Computed values

[RPBE//r²SCAN+rVV10] (101) face of α-cristobalite (SiO2) bearing 4.9 single silanols (≡Si–OH) per square nanometre, reaction Sn-O-H* + GaMe3 → Sn-O-GaMe2* + CH4 (next cycle's ligand exchange; following O-H* + SnCl4 → O-SnCl3* + HCl and then O-SnCl3* + H2O → O-SnCl2(OH)* + HCl and then O-SnCl2(OH)* + H2O → O-SnCl(OH)2* + HCl and then O-SnCl(OH)2* + H2O → O-Sn(OH)3* + HCl; the grafted Sn is bonded to one O and one OH of the surface), 1.63 nm² cell (remark: not checked against measurements; the starting surface has a lower form): reactant E_ad (negative for exothermic adsorption) = 0.11 eV, ΔE from infinitely separated reactants to infinitely separated products = -1.07 eV, energy of reaction with all products still adsorbed, relative to the isolated reactants = -0.83 eV, energy required to desorb the gaseous product = -0.23 eV
[RPBE//r²SCAN+rVV10] AlN(10-10), with one NH2 on each top Al and one H on each top N, reaction N-AlMe2* + H → N-AlMe(CH2)* + H2 (hydrogen abstraction by a radical; following N-H* + AlMe3 → N-AlMe2* + CH4; the grafted Al is bonded to one N and one NH2 of the surface), 0.93 nm² cell (remark: not checked against measurements): reactant E_ad (negative for exothermic adsorption) = -0.01 eV
[ωB97M-V//r²SCAN+rVV10] bare GaAs(110) with an in-plane strain of +1.5%, reaction PH3(g) → PH2* + H* (dissociative adsorption; PH2 goes to the Ga atom and H to the As atom) at two bonded surface atoms (bare Ga and bare As), 1.39 nm² cell (remark: not checked against measurements): pre-reaction adsorption energy, negative when bound = -0.78 eV, ΔE_rxn from the separated reactants to the product = -0.59 eV
[rev-vdW-DF2//r²SCAN+rVV10] chlorine-passivated germanium (001) surface with 2×1 periodicity, reaction SiH2(g) + Cl* → SiH2Cl* (insertion in a surface bond) at a surface Ge atom, 2.56 nm² cell (remark: not checked against measurements; a structure isn't fully relaxed): pre-reaction adsorption energy, negative when bound = -1.25 eV
[r²SCAN+rVV10] β-Si3N4(0001) with 6.0 NH and 6.0 Si-H per nm², etch step (*N)2(*NH)SiH + H2O(g) → (*N)(*NH)SiH(OH) + *NH (H2O breaking the Si-N back bond (to *N)), 1.50 nm² cell (remark: not checked against measurements): initial-state adsorption energy E_ad (negative for binding) = -0.42 eV, reaction energy ΔE_r (product relative to isolated reactants) = 0.56 eV, reaction energy E_rxn of product formation at the best site located, referenced to infinitely separated reactants = -0.19 eV
[rev-vdW-DF2//r²SCAN+rVV10] hydrogen-passivated Si(100)-2×1 surface with one H bonded to each dimer Si atom, reaction Si-H* + InEt3 → Si-InEt2* + C2H6 (ligand exchange on a hydrogen-ended surface), 1.18 nm² cell (remark: not checked against measurements): reactant E_ad (negative for exothermic adsorption) = -0.69 eV, ΔE from infinitely separated reactants to infinitely separated products = -1.32 eV, overall reaction energy at the most favourable site found (isolated reactants → isolated products) = -1.45 eV, energy of reaction with all products still adsorbed, relative to the isolated reactants = -1.63 eV, energy required to desorb the gaseous product = 0.31 eV
[r²SCAN+rVV10] bare Co(0001) facet, reaction CCTBA → CO* + C11H10Co2O5* (dissociative adsorption), 0.84 nm² cell (remark: not checked against measurements): pre-reaction adsorption energy, negative when bound = -2.86 eV, ΔE_rxn from the separated reactants to the product = -2.94 eV, E_rxn at the most stable site found (product vs. separated reactants) = -4.73 eV
[RPBE//r²SCAN+rVV10] Si0.5Ge0.5(100)-2×1 capped with one F per dimer atom, etch step F2(g) → 2 F (together on a further Si), with the surface's Ge-Si and Si-F parted, and Ge-F formed (the first reaction of F2 near the Ge-Si back bond of (*Si)GeF3; once the site has reacted with 2 F2), near the site: one Si atom starts bonded to Si at 2.35, Si at 2.37, Si at 2.37, Ge at 2.38 Å, 1.22 nm² cell (remark: not checked against measurements; one random arrangement of the alloy): binding energy of the reactant on the surface before reaction (negative if bound) = 0.16 eV, ΔE from the separated reactants to the product = -5.84 eV
[RPBE//r²SCAN+rVV10] bare Cu(110) facet, reaction AlMe3 → AlMe2* + Me* (dissociative adsorption), 1.08 nm² cell (remark: not checked against measurements): pre-reaction adsorption energy, negative when bound = 0.01 eV, ΔE_rxn from the separated reactants to the product = 0.01 eV